Simulation summary

With r2SCAN, we obtain for the F-O pair (F off-centre on a vacant Ir site and O off-centre on a vacant Ir site) in Ir in Fm-3m (108-site supercell, 4.32 Å apart, on lattice sites 4.72 Å apart, sharing no host neighbours, F beside 3 Ir, O beside 3 Ir) a shortest oxygen-iridium distance of 2.00 Å and an O off-site displacement of 1.16 Å.